DFT results

Crystal, Symmetry, System, Theory, Unit cell dimension a [angstrom], Cell parameter along the b axis [angstrom], Unit-cell parameter c [angstrom], D_calc [g/cm³], Mean nearest-neighbour (NN) spacing [angstrom], d_min(Ti–first shell) [angstrom]
Ti2VC3, Immm, -1% biaxial strain in the (100) plane, PBEsol, 3.006, 4.189, 8.897, 5.415, 2.091, 2.095